Calculated properties

[HSE] Be3ZnCd2S4Se2 (space group P1): volume = 19 Å³ per atom
[GGA-PBEsol] trigonal Al6As5Sb (space group P3m1, trigonal): hole mass (harmonic mean over directions) = 0.279 m_e, shear modulus (Hill average) = 35.99 GPa, Young's modulus (Hill average) = 91.79 GPa, elastic constant C11 = 120.8 GPa, elastic constant C12 = 46.75 GPa
[PET-OMat-S (machine-learned potential)] trigonal In2Zn2CaBa (space group P-3m1, trigonal): bulk modulus = 33 GPa
[MACE-MPA-0 (machine-learned potential)] orthorhombic CoB (space group Pnma, orthorhombic), +1.6% equibiaxial strain in (001), other strain components zero: lowest optical phonon at the zone centre (negative if imaginary) = 156.7 cm⁻¹
[MACE-MPA-0 (machine-learned potential)] monoclinic Al4AgCu3Ta4 (space group P2/m, monoclinic): energy of formation = -0.2 eV per atom
[HSE] KYIn2Br6 (space group R3) (remark: without LO-TO splitting): top optical phonon = 180 cm⁻¹
[HISS] monoclinic Bi2S3 (space group P21/c, monoclinic): computed smallest direct gap = 1.400 eV [experiment: Bi2S3 (Pnma): smallest direct gap = 1.7 eV (electrodeposited film)]
[PET-MAD-S 1.6 (machine-learned potential)] Mg3Zn2STe4 (space group Cm), on the lattice of Cd3Zn2STe4 (remark: without LO-TO splitting): top optical phonon = 304 cm⁻¹
[HSE] Ca2FeAgO6 (space group R-3): density of states within about 0.2 eV of the Fermi level = 0.155 states/eV per atom, spin polarisation near the Fermi level = 6.87 %, largest spin moment on one atom = 3.038 μB
[rev-vdW-DF2] InGaSSe (space group R3m), -1% biaxial strain in the (0001) plane: energy relative to the unstrained cell = 1.717 meV/atom, mean in-plane stress, positive in tension = -0.957 GPa
[rVV10] monoclinic MoSTe (space group C2/m, monoclinic) (remark: without LO-TO splitting): top optical phonon = 344 cm⁻¹
[GGA-PBEsol] hexagonal GaBaBO3F2 (space group P63/m, hexagonal) (remark: without LO-TO splitting): top optical phonon = 1268 cm⁻¹
[N12] tetragonal Ag2RuSc2 (space group I4/mmm, tetragonal): density of states within about 0.4 eV of the Fermi level = 0.425 states/eV per atom
[r²SCAN] orthorhombic PdHf2Si2 (space group Immm, orthorhombic), under 4.5 GPa pressure: lowest optical phonon at the zone centre (negative if imaginary) = 123.3 cm⁻¹
[r²SCAN+SOC] monoclinic ScYNa2SeS3 (space group Pm, monoclinic): energy of formation = -2.1 eV per atom
[r²SCAN] monoclinic GaIn2Y6P3 (space group C2/m, monoclinic), biaxially strained by +0.5% in the (010) plane: lattice constant a = 6.827 Å, lattice constant b = 11.72 Å, lattice constant c = 8.081 Å, density = 4.954 g/cm³, mean distance to the nearest neighbour = 2.878 Å, shortest distance from Y to its first shell of neighbours = 2.769 Å
[vdW-DF-cx] tetragonal BiAg3Se4 (space group I-42m, tetragonal) (remark: without LO-TO splitting): top optical phonon = 179 cm⁻¹
[GGA-PBEsol] TiTaMo2O6 (space group R3): volume = 11 Å³ per atom
[Hartree-Fock] rhombohedral AlScBi2O6 (space group R3, rhombohedral) (remark: doubtful): transverse speed of sound in a polycrystal = 2.485 km/s, elastic Debye temperature = 348.8 K
[GGA-PBEsol] tetragonal ZnCd2MgTe4 (space group P-42m, tetragonal): elastic constant C13 = 35.43 GPa, elastic constant C33 = 52.92 GPa, elastic constant C44 = 21.03 GPa, Poisson's ratio (Hill average) = 0.339, longitudinal speed of sound in a polycrystal = 3.419 km/s, transverse speed of sound in a polycrystal = 1.689 km/s
[DFT-LDA] Au2BrI (space group P42cm) (remark: doubtful: it includes the strain energy of another functional's geometry): energy of formation = -0.2 eV per atom
[GGA-PBEsol] trigonal AlGa2NP2 (space group P3m1, trigonal), biaxially strained by +2% in the (0001) plane: lowest optical phonon at the zone centre (negative if imaginary) = 72.76 cm⁻¹
[r²SCAN] trigonal Hf2SSeTe2 (space group P3m1, trigonal) (remark: doubtful: it includes the strain energy of another functional's geometry): energy of formation = -1.3 eV per atom
[LMBJ] rhombohedral TaScMg2O6 (space group R3, rhombohedral): computed band gap = 5.8 eV